Calculated properties

Within PBEsol, a film, in (100) orientation, of Al<sub>3</sub>Ta (roughly 8 Å in thickness, outermost Al sites occupied by Ni) is found to have a work function of 4.11 eV.
A (010)-oriented surface of Pt<sub>3</sub>Se<sub>4</sub>Te<sub>2</sub> [C2/m] (5.8 Å thick) was studied in r2SCAN+rVV10, where its work function equals 5.52 eV.
Within PBE, a (010)-oriented surface of Al<sub>2</sub>GaLa<sub>2</sub>As [Imm2] (8.7 Å thick) is found to have a work function of 3.14 eV.
A (110)-oriented surface of Al<sub>4</sub>W [I4/m] (13.9 Å thick) was studied in WC, where its work function equals 4.03 eV.
Within PBEsol, a (100)-oriented surface of SnPbSTe [Pmmn] (6.5 Å thick) is found to have a work function of 4.10 eV.
A (10-10)-oriented surface of W<sub>2</sub>Ta [P-3m1] (11.8 Å thick) was studied in r2SCAN, where its work function equals 4.19 eV.
Within PBE, a film, in (110) orientation, of BP (roughly 11 Å in thickness, outermost P sites occupied by Sb) is found to have a work function of 4.00 eV.
Within r2SCAN, a nanosheet of TiHf<sub>2</sub>Se<sub>3</sub>Te<sub>3</sub> [Cm] (1L nanosheet) is found to have a work function of 4.95 eV.
A (010)-oriented surface of ordered CoAs<sub>0.5</sub>Sb<sub>0.5</sub> [Cm] (16.4 Å thick) was studied in PBEsol, where its work function equals 4.94 eV.
The (010) surface of TiNbS4 [Cmmm] (8.4 Å film) was studied in PBE, where its work function equals 5.22 eV.
In experiments on InSb (F-43m), the work function is 4.77 eV (300 K, photoelectric emission). A (100)-oriented surface of β-Sn-type InSb (8.7 Å thick) was studied in PBEsol, where its work function equals 4.39 eV.
Within PBEsol, a (110)-oriented surface of B2 PdMn (17.4 Å thick) (remark: not the ground state) is found to have a work function of 4.62 eV.
In the lab, TiSi2 (Fddd) shows a work function of 4 eV (approximate mid-value of reported values). Within PBE, a (001)-oriented surface of C49 TiSi<sub>2</sub> (5.4 Å thick) is found to have a work function of 4.43 eV.
Experimentally, NbN (phase not stated) has a work function of 3.92 eV. Within PBE, a (11-20)-oriented surface of WC-type NbN (13.3 Å thick) is found to have a work function of 4.05 eV.
Within LDA, a (010)-oriented surface of TiSi [Cmmm] (6.3 Å thick) is found to have a work function of 3.83 eV.
Within optB88-vdW, a (110)-oriented surface of half-Heusler BiPtLu (7.1 Å thick) (remark: doubtful) is found to have a work function of 4.02 eV.